DFT results

Q: What does r2SCAN on r2SCAN+rVV10 geometries give for a surface Si atom (bonded to 4 O, and to O of the adsorbate; 1.4 Å below the adsorbate-free surface's top heavy atom) beside intact adsorbed RuO4 on dehydrated amorphous SiO₂ surface exposing strained silicon atoms and bearing 1.4 free OH groups per square nanometer (surface coverage 0.69 nm⁻²) (remark: one small patch, and a learned potential made the glass; the surface is metastable, as it has a lower form)?
A: The initial-state Bader charge of Si (no core hole) is 3.22 e and the atoms-in-molecules (AIM) charge on Si with the core vacancy present and its charge counted is 3.35 e.

Task: estimate the B3LYP-D4/C-PCM with no outer waters result for aqueous [VOCl2(OH)(H2O)]⁻ (distorted trigonal bipyramidal, doublet).
Answer: shortest bonded V–Cl distance 2.354 Å, longest V–Cl bond length 2.371 Å, V–O(oxido) bond length 1.601 Å, V–O_OH distance 1.877 Å and r(V–O_water) 2.131 Å

Task: estimate the DD-PBE0 on HSE06 geometries result for rhodium substituting for gallium (Rh_{Ga}) in GaInO₄Zn (space group P2/m) (Ga and Zn ordered in rows, charge +1, spin 1/2, about Cs symmetry, nucleus: Zn with 4 O at 1.96 to 2.06 Å, 3.42 Å from the atom with the most spin, mean of 2 alike) (remark: the isotropic part lacks core polarization).
Answer: isotropic hyperfine coupling constant of ⁶⁷Zn 4.31 MHz and ⁶⁷Zn dipolar hyperfine coupling T (A∥ = a_iso + 2T) 1.00 MHz

Q: What does RPBE//rev-vdW-DF2 give for CH₂CO(ads) on W(110) (remark: the same calculation in rev-vdW-DF2 missed its lab check on binding energies)?
A: The harmonic ΔG_ads at 200 °C, 10 Pa is -0.65 eV, the harmonic ΔG_ads at 300 °C, 10 Pa is -0.37 eV and the harmonic ΔG_ads at 400 °C, 10 Pa is -0.09 eV.

Q: What does HSE06 ΔSCF on r2SCAN geometries give for a tantalum substitutional (Ta_{Si}) in diamond cubic Si (charge +1, atom: Si with 4 Si at 2.36 to 2.43 Å and 1 Ta at 3.16 Å, 3.2 Å from the defect) (remark: such values missed their lab check; one k-point can split like atoms by about 0.3 eV; the frozen core may make Si's shifts 10 to 20% too large)?
A: The Si 2p core-level binding energy shift from the defect-free crystal is 0.48 eV.

Task: estimate the r2SCAN+rVV10 result for the reaction Cl* + H* → HCl(g) (recombinative desorption) at the two atoms of one dimer (Ge-Cl and Ge-H) on otherwise clean Si0.5Ge0.5(001)-2×1, strained to the lattice of Si (−2.0%) (2.36 nm² cell) (remark: one random arrangement of the alloy; the reference surface relaxed to a lower form).
Answer: zero-point energy correction to the activation energy -0.08 eV and ZPE correction to the reaction energy, with separated products as the final state -0.06 eV

Q: What does harmonic transition-state theory on optB88-vdW//rev-vdW-DF2 give for the surface reaction CH₂CHCH* + O* ⟶ CH₂CCH* + OH* on the Cu(111) slab (remark: the same calculation in rev-vdW-DF2 missed its lab check on barriers)?
A: The log10 k_fwd (s⁻¹ per site, unit coverages) at 200 °C is 3.3, the log10 k_fwd (s⁻¹ per site, unit coverages) at 300 °C is 5.1, the log10 k_fwd (s⁻¹ per site, unit coverages) at 400 °C is 6.4 and the base-10 logarithm of the per-site reverse rate constant in s⁻¹ at 300 °C and unit coverages is 2.3.

Task: estimate the RPBE on rescaled r2SCAN geometries result for a freestanding (111) thin film (t = 0.44 nm) of Ir (space group Fm-3m) (2 monolayers, 300 K, transport along [10-1]) (remark: not checked against measurements).
Answer: ballistic electrical conductance per unit width with a rigid -0.2 eV shift of the Fermi level 12.8 G₀/nm, ballistic electrical conductance per unit width with a rigid -0.1 eV shift of the Fermi level 12.3 G₀/nm, ballistic electrical conductance per unit width with a rigid +0.1 eV shift of the Fermi level 12.7 G₀/nm and ballistic electrical conductance per unit width with a rigid +0.2 eV shift of the Fermi level 11.7 G₀/nm

Q: What does ωB97M(2)//PBE0-D3(BJ) give for the gas-phase reaction Cu(dmap)2 + H2O → Cu(OH)(dmap) + Hdmap (dmap: 1-dimethylamino-2-propoxo) (remark: not checked against measurements)?
A: The reaction enthalpy ΔH_r at T = 298 K is 98.6 kJ/mol.

Q: What does HSE06 on r2SCAN geometries give for a Zn atom (bonded to 4 O; 3.78 Å from the defect) at an O vacancy holding one H (charge +1; as H on metal; the missing O was bonded to 3 In and 1 Zn; nearest metals Zn at 1.7 Å, In at 2.2 Å, In at 2.5 Å, In at 2.6 Å and In at 3.4 Å) in amorphous InGaZnO_x (In/Ga/Zn molar ratio 3/1/2) (remark: such values missed their lab check; a learned potential made the glass; includes a lasting rearrangement of the glass)?
A: The ⁶⁷Zn quadrupole coupling C_Q (eQV_zz/h) is 30.1 MHz.

Task: estimate the r2SCAN+rVV10 result for one He atom in amorphous Si4O5N2 (at one cell's lowest site, centred 2.92 Å from the nearest atom of the undisturbed glass, closest contact He to O 2.93 Å, at rest) (remark: a learned potential made the glass).
Answer: highest harmonic vibrational wavenumber of the guest in the rigid glass 110 1/cm

Q: What does r2SCAN+rVV10 on rev-vdW-DF2 geometries give for an ordered monolayer of the aminosilane C10H17NSi (O-H* + R-SiMe2(NMe2) → O-SiMe2R* + HNMe2, R = phenyl) on α-Al₂O₃(0001) hydroxylated to 15.3 bridge-bonded OH per nm² (2.56 molecules/nm², 2 per cell) (remark: this kind of calculation missed its lab check; such changes were mostly too negative)?
A: The ΔWF upon coating (vacuum-level offset, band bending not included) is 0.25 eV.

Q: What does PBEsol + Boltzmann transport give for CsCl-type NiAl(110) with one surface Al vacancy per cell (93 Å² surface cell) (remark: the same calculation in r2SCAN missed its lab check on pure metals)?
A: The degree of diffuse electron scattering, 1 - p (0 when purely specular) is 0.483, the surface-scattering contribution to the resistivity–thickness product per surface, thick-film limit, averaged over current directions is 6.65 μΩ cm nm, the dρ/d(1/t) per surface in the thick-film limit, J ∥ [001] is 5.30 μΩ cm nm, the dρ/d(1/t) per surface in the thick-film limit, J ∥ [1-10] is 8.00 μΩ cm nm, the diffuse electron scattering cross section per defect is 27.0 Å² and the increase in ρt over the clean surface, normalized to 1 defect per nm² is 3.71 μΩ cm nm.

Q: What does ωB97M-V//ωB97X-D3(BJ) give for the gas-phase ligand-exchange reaction TiBr₄ + SiH₂I₂ → TiBr₃I + SiH₂BrI (remark: not checked against measurements)?
A: The ΔH‡(298 K) relative to separated reactants on the singlet surface is 104.5 kJ/mol.

Task: estimate the r2SCAN+SOC + Boltzmann transport with a constant mean free path result for Ni₂SnZr₂ (space group P4/mbm) (r2SCAN lattice parameters and atomic positions) (remark: not checked against measurements).
Answer: three-axis average of the transverse orbital MR at a field-mean free path product of 100 T nm 1.4 %, three-axis average of the transverse orbital MR at a field-mean free path product of 1000 T nm 48 %, longitudinal orbital magnetoresistance Δρ/ρ at Bℓ = 100 T nm, averaged over three axes 0.64 % and longitudinal orbital magnetoresistance Δρ/ρ at Bℓ = 1000 T nm, averaged over three axes 18 %

Task: estimate the CCSD(T) with measured sublimation enthalpies result for the reaction Ru(C6H6)(tmm)(g) + 4 (CH3)2NNH2(g) → Ru(s) + C6H6(g) + 4 CH3NCH2(g) + 4 HCN(g) + 7 H2(g) (tmm: trimethylenemethane).
Answer: reaction enthalpy ΔH at T = 298 K 3.29 eV

Q: What does rev-vdW-DF2//r2SCAN+rVV10 give for the etch step (*N)2(*NH)Si(NH2) + COF2(g) → (*N)2(*NH)SiF + NH2(COF)(g) (COF2 replacing NH2) on beta-Si₃N₄ (0001) surface bearing 6.0 NH₂ and 6.0 NH per nm² (1.50 nm² supercell) (remark: r2SCAN+rVV10 missed its lab check on barriers; a barrierless path may exist)?
A: The barrier height measured from the adsorbed state is 0.58 eV, the E_TS relative to the separated reactants is 0.03 eV, the E_a,rev (from the adsorbed products) is 2.28 eV and the overall activation energy with desorption included, taken as the largest climb from any state to a later one is 0.64 eV.

Q: What does PBEsol give for the 180° domain wall on (100) in polar orthorhombic (Pca21) HfO2 (with the tetragonal pattern kept and the polar layers in register, strained across the polar axis by 0% along a and +3% along b) (remark: not checked against measurements)?
A: The σ_DW is 183.7 mJ/m², the barrier for the whole wall to move one step, with oxygen staying in its cation tetrahedron is 132.4 mJ/m² and the cross-wall polarization change (O staying in its cation tetrahedron) is 100.6 μC/cm2.

Task: estimate the scalar-relativistic r2SCAN result for a neutral Ar atom interacting with a neutral V atom in vacuum (lowest-energy state found, ratio of the interatomic potential to the unscreened nuclear repulsion) (remark: not checked against measurements; r2SCAN's free V atom has a configuration that isn't the lowest in CCSD(T)).
Answer: screening function of the repulsive pair potential at 2.4 Å 8.27e-05, screening function of the repulsive pair potential at 2.6 Å 3.38e-05 and screening function of the repulsive pair potential at 2.8 Å 1.25e-05

Q: What does r2SCAN give for an O atom (bonded to 1 In and 3 Zn; 3.12 Å from the defect) at an O vacancy holding one H (charge +1; as H on metal; the missing O was bonded to 1 In, 1 Ga and 2 Zn; nearest metals Zn at 2.0 Å, Zn at 2.0 Å, Ga at 2.2 Å, In at 2.9 Å and Zn at 3.1 Å) in amorphous InGaZnO_x (In/Ga/Zn molar ratio 2/1/2) (remark: not checked against measurements; a learned potential made the glass; includes a lasting rearrangement of the glass; without the cell's charged background, about 0.2 eV higher per unit of positive charge; with the core hole its sign may differ)?
A: The O 1s BE shift (initial state only) vs. mean O BE of the defect-free film is 0.54 eV and the initial-state ΔBE(O 1s) vs. the same atom without the defect is 0.37 eV.

Task: estimate the ωB97X-D3(BJ) result for gaseous C3H8⁺ (doublet, cation of: propane).
Answer: length of the shortest C-H bond 1.086 Å, length of the longest C–H bond 1.118 Å, r_min(C–C bond) 1.577 Å and maximum C-C bond length 1.592 Å

Q: What does rev-vdW-DF2 give for Ga substituting for one Ta atom at a depth of 0.8 Å in Si-terminated TaSi₂(10-12) (Ga moves off-site on relaxation)?
A: The height h of Ga above the top atoms of the bare surface is -0.24 Å, the displacement Δr of Ga from its nominal lattice site is 0.84 Å, the r(Ga–nearest Si) is 2.74 Å, the r(Ga–nearest Ta) is 2.86 Å, the QTAIM charge of Ga is 0.24 e and the maximum host-atom displacement is 1.08 Å.

Q: What does r2SCAN+rVV10 + harmonic transition-state theory on rescaled r2SCAN geometries and vibrations give for fluorine hopping between interstitial positions in Al₃Nb (space group I4/mmm) (fast-diffusion direction, parallel to the (001) plane) (remark: not checked against measurements; a lower path may have been missed; the barrier differs much at the rougher settings that chose the path)?
A: The log10 of the diffusion coefficient in m²/s at 100 °C is -12.4, the log10 of the diffusion coefficient in m²/s at 400 °C is -9.8, the log10 of the diffusion coefficient in m²/s at 800 °C is -8.6, the effective activation energy of diffusivity, −k_B d(ln D)/d(1/T), at 400 °C is 0.43 eV and the common logarithm of the diffusion frequency factor D₀ in m²/s at 400 °C is -6.5.

Q: What does r2SCAN give for the L1_2-Al₃Sc Σ5(310)[001] STGB with interstitial F (solute concentration per unit boundary area: 0.95 nm⁻²)?
A: The minimum F–Al separation is 1.88 Å, the minimum F–Sc separation is 2.13 Å and the increase in normal expansion over the pure, solute-free grain boundary is 0.05 Å.

Q: What does ωB97X-D3(BJ) give for the reactant complex of the gas-phase protolysis ScCl3 + HN(CH3)2 → Sc(N(CH3)2)Cl2 + HCl (singlet)?
A: The r(Sc–Cl) of the scissile bond is 2.30 Å, the Sc-Cl MBO (bond broken on reaction) is 1.01, the r(H–N) of the scissile bond is 1.02 Å, the H-N MBO (bond broken on reaction) is 0.94, the Sc–N distance (bond formed in the reaction) is 2.23 Å and the Sc–N Mayer BO (bond made in the reaction) is 0.45.

Task: estimate the PBE0-D3(BJ)//ωB97X-D3(BJ) result for gaseous IrF3Cl⁺ (singlet, cation of: chlorotrifluoroiridium) (remark: a ground state's spin is unsure).
Answer: ΔE_elec(triplet − singlet) -0.04 eV and electronic energy of the quintet relative to the singlet 0.01 eV

Q: What does transition-state theory on r2SCAN+rVV10 give for tetrakis(dimethylamido)hafnium adsorbed on a full inhibitor layer of acetylacetone (enol) (bound by Hacac → C5H7O2* + ½ H2; 3.3 per nm²) on bare Mo(110) (1.54 nm² cell, gas at 10 Pa) (remark: not checked against measurements; with estimated vibrations)?
A: The log10 θ_mol,eq (fractional, non-reactive) at 250 °C is -8.7.

Q: What does r2SCAN+rVV10 give for one He atom in amorphous phase of GeS₂ (min.-energy site, 1 cell, d(center–nearest atom) = 3.74 Å in pristine glass, min. contact d(He···S) = 3.74 Å) (remark: not checked against measurements; a learned potential made the glass)?
A: The energy of solution from the gas phase (negative if energetically favourable) is -0.03 eV and the ZPE term in the dissolution energy is 0.01 eV.

Task: estimate the DD-RSH-CAM result for the zinc interstitial (Znᵢ) in zincblende GaP (remark: a lower state may be missing; a further charge may be stable; this method missed its lab check).
Answer: highest stable charge state 2 e

Task: estimate the r2SCAN result for an In atom (with a share of the trapped electrons; neighbours O at 2.12, 2.12, 2.32 and 2.50 Å; nearest metal Ga at 2.71 Å; 1.69 Å from the defect) at an O vacancy (charge 0; the missing O was bonded to 3 In and 1 Ga; nearest metals In at 1.7 Å, Ga at 1.7 Å, In at 2.6 Å, In at 2.8 Å and In at 3.5 Å) in amorphous InGaZnO_x (In/Ga/Zn molar ratio 3/1/1) (remark: such values missed their lab check, which had only other elements; a learned potential made the glass; the sign means little, as η is near 1).
Answer: ¹¹⁵In C_Q 262 MHz and quadrupolar asymmetry 0.86

Task: estimate the rev-vdW-DF2 result for one Pt dopant at a first-layer Nb lattice site of the Nb(110) slab.
Answer: height h of Pt above the top atoms of the bare surface -0.14 Å, displacement Δr of Pt from its nominal lattice site 0.14 Å, r(Pt–nearest Nb) 2.69 Å, QTAIM charge of Pt -1.45 e and maximum host-atom displacement 0.07 Å

Task: estimate the HSE06 result for the oxygen vacancy (V_{O}) in A-La₂O₃ (charge -1, spin 1/2, on the O site with 6 La at a mean 2.73 Å, about C3v symmetry, nucleus: La with 7 O at 2.37 to 2.82 Å, with the most spin, mean of 3 alike) (remark: hardly checked against measurements for such a metal; this charge is never the stable one; the defect's images may have set the spin's place; the orbital term is left out, and may be large; the isotropic part lacks core polarization).
Answer: ¹³⁹La isotropic hyperfine coupling constant -5.94 MHz and ¹³⁹La dipolar hyperfine term A_dip (A∥ = A_iso + 2A_dip) 4.55 MHz